First-principles data

ordered Ga₀.₅Al₀.₅As₀.₅Sb₀.₅ (Pmm2, #25) (under uniaxial strain of -0.75% in the [100] direction) was studied in PET-OMat-S+D3(BJ) (machine-learned potential), where its volume per atom equals 25.7 Å3/atom.
Hf₃N₂ (R3m, #160) (biaxially strained by -0.75% in the (0001) plane) was studied in PBE, where its out-of-plane strain normal to (0001) equals 0.508 %.
Within PBE, InGa4As5 (Imm2) (+1% biaxial strain in the (001) plane) is found to have a volume per atom of 25.1 Å3/atom.
TaWCSi (C2/m) (+1.2% biaxial strain in the (001) plane) was studied in PBEsol, where its d_max from Si to its first coordination shell equals 2.645 angstrom and its out-of-plane strain normal to (001) equals -0.709 %.
ThPd₂Si₂ (I4/mmm, #139) (biaxially strained by +1.6% in the (001) plane) was studied in PBEsol, where its volume per atom equals 17.7 Å3/atom.
Within PBE, ordered MgS₀.₅Se₀.₂₅Te₀.₂₅ (P3m1, #156) (biaxially strained by -3% in the (0001) plane) is found to have a volume per atom of 25.6 Å3/atom.
ordered Ge₀.₂₅Si₀.₇₅O₂ (C2/m, #12) (+2% biaxial (100) strain at constant perpendicular cell length) was studied in PBEsol, where its lowest optical-branch frequency at the BZ center (negative for an imaginary mode) equals 217.4 1/cm, its average high-frequency dielectric constant equals 3.778 and its directionally averaged long-wavelength refractive index equals 1.944.
TiSi₂O₆ (C2, #5) (biaxially strained by -0.8% in the (001) plane) was studied in AM05+U, where its volume per atom equals 15.2 Å3/atom.